Computed values

amorphous InGaZnO4 of low density (5.53 g/cm³), In atom (neighbours O at 2.08, 2.13, 2.14, 2.41 and 2.58 Å; nearest metal Ga at 3.10 Å; 1.93 Å from the defect) with the most spin in its sphere at an O vacancy holding one H (charge 0; as H on metal; the missing O was bonded to 3 In and 1 Ga; nearest metals In at 1.9 Å, Zn at 2.1 Å, In at 2.3 Å, Ga at 3.0 Å and Ga at 3.5 Å) | HSE06 on r²SCAN geometries (remark: a learned potential made the glass; this form is never the stable one in HSE06) | s-orbital spin population in the atom's PAW sphere 0.147 electrons | atomic p spin population (PAW sphere) 0.064 electrons | d-projected spin population within the atomic PAW sphere 0.005 electrons
amorphous multicomponent oxide with In, Ga and Zn cations in a mole ratio of 1:3:6, In atom (neighbours O at 2.09, 2.09, 2.20, 2.21, 2.24 and 2.33 Å; nearest metal Ga at 3.07 Å; 4.95 Å from the defect) at an O vacancy (charge +1; the missing O was bonded to 1 Ga and 2 Zn; nearest metals Zn at 1.6 Å, Ga at 1.8 Å, Zn at 2.4 Å, Zn at 2.6 Å and Ga at 2.8 Å) | LAK on r²SCAN geometries (remark: a learned potential made the glass; this form is never the stable one in HSE06) | s-orbital spin population in the atom's PAW sphere 0.001 electrons | atomic p spin population (PAW sphere) 0.001 electrons | d-projected spin population within the atomic PAW sphere 0.001 electrons